Calculated properties

## Ag2Cu3PdSn2 (Pm)
PET-OMat-S (machine-learned potential) results
remark: without LO-TO splitting
ω_max(Γ): 182 cm-1

## VFe5Cu2 (I4/mmm)
SevenNet-0 (machine-learned potential) results
remark: without LO-TO splitting
ω_max(Γ): 276 cm-1

## Au5NiP (P4/mmm)
DFT-PBEsol results
heat of formation: 0.16 eV atom⁻¹

## Sc3CoGa3Ge2 (P-62m)
PBEsol+DMFT results
maximum dynamically screened moment of a d shell in the paramagnetic state: 0.088 μB
maximum short-time (τ = 0) d-shell moment: 1.389 μB
quasi-particle mass in units of the bare band mass: 1.068

## UBi2O6 (P-3m1), (0001) biaxial strain, ε = +1%
DFT-r2SCAN results
wavenumber of the lowest-lying optical phonon at the Brillouin zone centre (negative if imaginary): 61.88 cm-1
average ε_∞: 7.023
long-wavelength index of refraction (isotropic average): 2.650
linear birefringence (e-ray index minus o-ray index): -0.053

## IrIn2BiO8 (Cmmm), (001) biaxial strain, ε = -0.8%
vdW-DF2 results
magnetic moment per atom: 0.13 Bohr magnetons per atom

## CoAgAl2 (Fm-3m), at 2.5 GPa
DFT (LDA) results
theoretical energy band gap: 0.00 eV

## SrSbS4 (P-1)
DFT-PBEsol results
V/N: 24.7 Å³ per atom

## NbPt3S4Se4 (P-6m2)
HSE06+D3(BJ) results
theoretical energy band gap: 0.00 eV

## NbGeC2 (P3m1), (0001) biaxial strain, ε = +2%
DFT (LDA) results
V/N: 13.0 Å³ per atom

## Pb2BiNbO6 (R3)
HSE06+BSE results
refractive index at 589 nm including excitonic effects: 2.843

## YF3 (yttrium trifluoride) (P6_3/mmc)
DFT-HSE06 results
remark: doubtful: it includes the strain energy of another functional's geometry
heat of formation: -4.26 eV atom⁻¹
measured: YF3 (Pnma): formation enthalpy -1718.4 kJ/mol, or -4.4525 eV/atom (298 K)

## Ag2SnSiTe4 (P1), uniaxially strained by +4.5% along [010]
DFT-HSE06 results
theoretical energy band gap: 0.60 eV

## Co5PdNi2 (R3m)
EAM (force field) results
V/N: 11.7 Å³ per atom

## ZrCu4Zn (F-43m)
DFT-PBEsol results
VRH Poisson's ratio: 0.310
isotropic aggregate V_P: 5.310 km s⁻¹
shear sound speed (polycrystalline): 2.788 km s⁻¹
elastic Debye temperature θ_D: 391.4 K

## Sn2H2Cl4 (P2_1/c), under 0.5 GPa pressure
GLLB-SC results
m_e*: 1.66 mₑ

## Sr2AgAuBi2 (P-4m2)
DFT-PBEsol results
heat of formation: -0.64 eV atom⁻¹

## Mo3W3Si2 (R32), -1% biaxial strain in the (0001) plane
DFT-PBEsol results
strain energy per atom: 4.278 meV/atom
mean in-plane stress (negative in compression): -4.808 GPa

## CoCu3Al6 (P3m1)
DFT-r2SCAN results
heat of formation: -0.32 eV atom⁻¹

## Fe8Al3 (R-3m), ferromagnetic
DFT (LDA) results
density of states N(E) averaged over approximately E_F ± 0.4 eV: 0.946 states/eV per atom
spin polarization ratio near the Fermi energy: -17.47 %
largest atomic spin magnetic moment: 2.305 μB

## SrIr2O6 (P-31m), +2.25% uniaxial strain along [0001]
TASK results
magnetic moment per atom: 0.23 Bohr magnetons per atom

## ZrMoSi (Pnma), +2% biaxial strain in the (100) plane
DFT-r2SCAN results
distance from zirconium to the furthest atom in its first coordination sphere: 3.146 Å
ε_⊥ (normal to the (100) plane): -1.621 %

## WAlO4 (C2/m)
DFT-r2SCAN results
remark: doubtful: two programs disagree under PBEsol
median photon energy hν for optical transitions: 6.015 eV

## CoPt2Cu2 (P-3m1), uniaxially strained by +2.4% along [0001]
PET-OMat-S (machine-learned potential) results
V/N: 13.6 Å³ per atom

## Cd3PbS2Te2 (R3m)
WC results
theoretical energy band gap: 0.36 eV

## Co3Ni5 (I-4m2), using the Rh3Ni5 cell parameters
DFT-HSE06 results
density of states N(E) averaged over approximately E_F ± 0.2 eV: 0.353 states/eV per atom
spin polarization ratio near the Fermi energy: -35.98 %
largest atomic spin magnetic moment: 2.330 μB

## UCu2P2O10 (C2/m), (010) in-plane biaxial strain of +3%, no out-of-plane cell relaxation
DFT-r2SCAN results
theoretical energy band gap: 1.43 eV

## LaZnSb (P6_3/mmc)
DFT-PBEsol results
remark: without LO-TO splitting
ω_max(Γ): 203 cm-1

## Y8C2BiPb3 (Amm2)
DFT-r2SCAN results
heat of formation: -0.83 eV atom⁻¹

## Ca2ZrPdO6 (Fm-3m)
DFT-r2SCAN results
heat of formation: -2.55 eV atom⁻¹

## LiNbRhTl (F-43m)
DFT-PBEsol results
hole effective mass (harmonic mean over directions): 0.300 mₑ
G_Hill: 57.46 GPa
E_VRH: 152.9 GPa
C11: 198.2 GPa
C12: 126.2 GPa

## Mn2Fe5Pd3 (P2/m)
SevenNet-l3i5 (machine-learned potential) results
heat of formation: -0.01 eV atom⁻¹